L12 Cu3Al, dilute Pb impurity | DFT-r2SCAN | solution energy of Pb on the Al site: 1.69 eV | E_sol(Pb_Al) at the solubility limit: 1.69 eV | Pb_Al defect relaxation volume ΔV_rel: 11.7 Å^3 | Pb–vacancy binding energy for Pb on the Al site: 0.43 eV